Simulation summary

[DFT-r2SCAN] amorphous Cu74Y26 (remark: a learned potential made the glass; this method failed its lab check): total thermal conductivity at 100 K = 2.63 W m⁻¹ K⁻¹, total thermal conductivity at 150 K = 3.73 W m⁻¹ K⁻¹, total thermal conductivity at 200 K = 4.78 W m⁻¹ K⁻¹, total thermal conductivity at 250 K = 5.80 W m⁻¹ K⁻¹, total thermal conductivity at 400 K = 8.83 W m⁻¹ K⁻¹, total thermal conductivity at 500 K = 10.9 W m⁻¹ K⁻¹
[r²SCAN+D3] Te₀.₈₄Si₀.₁₆ glass (remark: a learned potential made the glass): calculated bandgap without tail states = 1.042 eV